Calculated properties

Within r2SCAN+rVV10, the reaction SiH4(g) → SiH3* + H* (dissociative adsorption; SiH3 goes to the C atom and H to the Si atom) at an atom of a step's edge and the lower terrace's nearest (bare C and bare Si) on bilayer-stepped 4H-SiC(0001), otherwise H-saturated (in-plane supercell area 2.62 nm²) is found to have a Si-C bond length of the newly formed bond in the product of 1.91 Å and a H-Si bond length of the newly formed bond in the product of 1.48 Å.